Calculated properties

| Compound | Symmetry | Case | Theory | Result |
|---|---|---|---|---|
| TiGaAl | P-6m2 | - | PBEsol | resistivity–mean free path product in the basal plane 15.36 10⁻¹⁶ Ω m²; (ρλ)_c 7.514 10⁻¹⁶ Ω m² |
| Nb2AlC | R3m | - | PBEsol | resistivity–mean free path product in the basal plane 9.407 10⁻¹⁶ Ω m²; (ρλ)_c 42.63 10⁻¹⁶ Ω m² |
| Hf2O | P-3m1 | - | PBEsol | resistivity–mean free path product in the basal plane 25.38 10⁻¹⁶ Ω m²; (ρλ)_c 10.79 10⁻¹⁶ Ω m² |
| α-Ti | P63/mmc | uniaxially strained by -1% along [0001] | PBEsol | resistivity–mean free path product in the basal plane 11.89 10⁻¹⁶ Ω m²; (ρλ)_c 9.977 10⁻¹⁶ Ω m²; strain energy 0.539 meV per atom; σ_uniaxial (tensile > 0) -1.419 GPa |
| In | I4/mmm | uniaxially strained by -2% along [001] | PBEsol+D3(BJ) | resistivity–mean free path product in the basal plane 6.479 10⁻¹⁶ Ω m²; (ρλ)_c 6.455 10⁻¹⁶ Ω m² |
| ZnVN2 | R-3m | - | r2SCAN | resistivity–mean free path product in the basal plane 6.391 10⁻¹⁶ Ω m²; (ρλ)_c 65.80 10⁻¹⁶ Ω m² |
| MgHfZrPd | P4mm | - | r2SCAN | resistivity–mean free path product in the basal plane 12.85 10⁻¹⁶ Ω m²; (ρλ)_c 18.56 10⁻¹⁶ Ω m² |
| MgWPt2 | P4/mmm | - | PBEsol | resistivity–mean free path product in the basal plane 9.039 10⁻¹⁶ Ω m²; (ρλ)_c 11.58 10⁻¹⁶ Ω m²; isotropic Poisson ratio (VRH) 0.266; polycrystalline longitudinal elastic wave velocity v_l 4.571 km/s; transverse acoustic velocity v_T in polycrystalline form 2.583 km/s; Debye temperature from elastic constants 344.6 K |